First-principles data

Within r²SCAN, Y3GaS6 (Cmc21) (at 600 K) is found to have a median free path ℓ of the phonons that carry heat of 24 nm, a median vg of heat-carrying phonons of 2.8 km s⁻¹ and a median τph (heat carriers) of 7.3 ps. Within HSE06 + SOC, holes in the valence band of TlHPO3 (P21/c, monoclinic) is found to have a S (600 K, doping 1e+18 cm⁻³) of 700 μV/K, a S (600 K, doping 1e+19 cm⁻³) of 501 μV/K, a S (600 K, doping 1e+20 cm⁻³) of 304 μV/K and a S (600 K, doping 1e+21 cm⁻³) of 118 μV/K. Within r²SCAN and r²SCAN+rVV10, Tl2HgSiSe4 (I-42m, tetragonal) (remark: signs depend on the cell's orientation) is found to have a purely electronic Pockels coefficient r41 of 0.69 pm/V and a purely electronic Pockels coefficient r63 of 0.78 pm/V. Within r²SCAN + SOC, AgCuS (Pnma, orthorhombic) (remark: The undoped crystal's own electrons and holes change the coefficient by 10 μV/K or more up to 10¹⁸ per cm³ at 600 K and up to 10¹⁹ at 900 K, and the second set's often at heavier doping and lower temperature too. Those values, of which some even have their sign reversed, hang on the gap, and on giving electrons and holes the same relaxation time. r2SCAN usually makes a gap too narrow. HSE06 gives these bands a gap of 1.23 eV) is found to have an intrinsic Seebeck coefficient along the c axis at 300 K of 82 μV/K, an intrinsic Seebeck coefficient along the c axis at 600 K of 35 μV/K and an intrinsic Seebeck coefficient along the c axis at 900 K of 50 μV/K. K2SnO3 (Pnma) was studied in r²SCAN, where its F_vib(50 K) equals 49 meV/atom, its F_vib(100 K) equals 46 meV/atom, its F_vib(200 K) equals 31 meV/atom, its F_vib(298 K) equals 7 meV/atom, its F_vib(600 K) equals -107 meV/atom and its F_vib(1000 K) equals -314 meV/atom. Within r²SCAN+rVV10 and r²SCAN, BaCuAsS4 (I-4, tetragonal) (remark: signs depend on the cell's orientation) is found to have an e14 of -0.05 C m⁻², an e15 of -0.16 C m⁻², an e31 of -0.12 C m⁻² and an e36 of -0.25 C m⁻². HgCd2Se3 (Cc, monoclinic) was studied in r²SCAN+rVV10, where its calculated lowest direct energy gap with spin–orbit effects equals 0.33 eV. Mo2Te3Se (P-6m2, hexagonal) was studied in r²SCAN+rVV10, where its average self-force constant of Mo equals 282 N/m, its average self-force constant of Te equals 168 N/m and its average self-force constant of Se equals 160 N/m. Within r²SCAN, chalcopyrite MgGeAs2 is found to have an optical permittivity ε_opt of 10.0, an ionic dielectric constant ε_ion of 2.09, an index of refraction of 3.17, a refractive index anisotropy (Δn) of 0.146, a sub-gap reflectivity R of 0.270 and an electronic polarisability of 17.7 Å³ per formula unit. ZnGaAlS4 (I-4, tetragonal) (600 K) was studied in r²SCAN, where its lattice thermal conductivity equals 6.0 W m-1 K-1, its isotopically pure lattice thermal conductivity equals 6.1 W m-1 K-1, its lattice thermal conductivity κL for 100 nm grains equals 3.3 W m-1 K-1, its lattice heat diffusivity equals 3.1 mm²/s, its CV/V equals 1.91 MJ/(m³ K) and its mode-heat-capacity-weighted average anharmonic linewidth as a percentage of frequency equals 2.0. MgMnSi2O6 (C2/c) (at 600 K) was studied in r²SCAN+U, where its lattice thermal conductivity equals 2.7 W m-1 K-1, its isotopically pure lattice thermal conductivity equals 2.7 W m-1 K-1, its lattice thermal conductivity κL for 100 nm grains equals 2.5 W m-1 K-1, its lattice heat diffusivity equals 0.86 mm²/s, its CV/V equals 3.17 MJ/(m³ K) and its mode-heat-capacity-weighted average anharmonic linewidth as a percentage of frequency equals 5.1. Within r²SCAN+rVV10 and r²SCAN, BaSr3Te4 (Pm-3m, cubic) is found to have a strongest IR peak position of 110 cm-1, an intensity of the strongest infrared line of 1066 km/mol, a sum of IR intensities of 1234 km/mol and a maximum polar-mode LO frequency ωLO of 160 cm-1.